Simulation summary

With DFT-PBEsol, we obtain for YBiS [P4/nmm] a density of 7.387 g/cm³, an average distance from each atom to its closest neighbor of 2.764 angstrom, a lattice parameter a of 4.158 angstrom, a unit-cell edge length c of 8.579 angstrom and a mean distance between the bismuth site and the 2 closest atoms of 2.940 angstrom. Calculations on TaSe2 [R-3m] with rVV10 yield a density of 8.166 g/cm³, an average distance from each atom to its closest neighbor of 2.633 angstrom, a lattice parameter a of 3.527 angstrom, a unit-cell edge length c of 38.38 angstrom and a mean distance between the selenium site and the 3 closest atoms of 2.633 angstrom. In the lab, TaSe2 (α) shows a density of 8.6 g/cm³. With DFT-PBEsol, we obtain for Sr2Mn3Bi2O2 [I4/mmm] (spins alternating (100) planes) a density of 7.534 g/cm³ and an average distance from each atom to its closest neighbor of 2.481 angstrom. Calculations on Zn2GeTiP4 [I-4] with DFT-r2SCAN yield a density of 3.799 g/cm³, an average distance from each atom to its closest neighbor of 2.349 angstrom, a lattice parameter a of 5.462 angstrom, a unit-cell edge length c of 10.99 angstrom and a mean distance between the titanium site and the 4 closest atoms of 2.390 angstrom. With DFT-PBEsol, we obtain for CoPtRu6Si8 [Pm] a density of 8.513 g/cm³, an average distance from each atom to its closest neighbor of 2.393 angstrom, a lattice parameter a of 6.295 angstrom, a cell parameter along the b axis of 2.973 angstrom, a unit-cell edge length c of 11.31 angstrom and an angle β between the conventional lattice vectors a and c of 90.17 degrees. Calculations on Ta4VFe3 [I4/mmm] with DFT-PBEsol yield a density of 13.87 g/cm³, an average distance from each atom to its closest neighbor of 2.629 angstrom, a lattice parameter a of 4.301 angstrom, a unit-cell edge length c of 24.39 angstrom and a mean distance between the vanadium site and the 8 closest atoms of 2.644 angstrom. Calculations on Al8N3As4Sb [P3m1] with DFT-r2SCAN yield a density of 3.842 g/cm³, an average distance from each atom to its closest neighbor of 2.152 angstrom, a lattice parameter a of 3.707 angstrom and a unit-cell edge length c of 24.67 angstrom. With DFT-r2SCAN, we obtain for LaCoSbS [R-3m] a density of 5.969 g/cm³, an average distance from each atom to its closest neighbor of 2.583 angstrom, a lattice parameter a of 4.390 angstrom, a unit-cell edge length c of 35.17 angstrom and a mean distance between the cobalt site and the 4 closest atoms of 2.540 angstrom.